Computed values

With DFT-HSE06, we obtain for lanthanum yttrium copper oxide (LaYCu2O4) [No. 164] a cell parameter a of 3.679 angstrom, a c lattice constant of 11.41 angstrom, a volumetric mass density of 5.199 g cm⁻³ and a mean nearest-neighbor separation of 1.955 angstrom. With PET-OMAD-S (machine-learned potential), we obtain for the Ti-Ta-Mo compound TiTaMo2 [No. 225] a polycrystalline longitudinal sound velocity of 4.588 km/s, a polycrystalline transverse sound velocity of 1.766 km/s and a Debye temperature Θ_D from the average sound velocity of 237.4 K.